Q: What does HSE06 hybrid DFT give for LaInTe2 (space group R3m) (uniaxial strain ∥ [11-20]: -1%)?
A: The calculated energy gap is 0.89 eV.